Calculated properties

Within TASK, an O-vacancy defect close to the Al2O3-on-GaAs(001) interface (GaAs termination: As) (depth 1.8 Å into a-Al2O3 above interface 1, the upper GaAs(001) face with As termination, bonded to 3 Al) (remark: one site in one model; shallow levels aren't counted) is found to have a stable charge with the Fermi level at the VBM of GaAs of 0.00 e and a stable charge with the Fermi level at the CBM of GaAs of -2 e. Within TASK, an As-vacancy defect close to the HfO2-on-GaAs(001) interface (GaAs termination: Ga) (interface 1, upper (001) surface of GaAs, cation-terminated, adjoining HfO2: site 7.6 Å within GaAs, bonded to 4 Ga) (remark: one site in one model; shallow levels aren't counted; the defect moves or rebonds away from this site) is found to have a stable charge with the Fermi level at the VBM of GaAs of 1 e and a stable charge with the Fermi level at the CBM of GaAs of -3 e.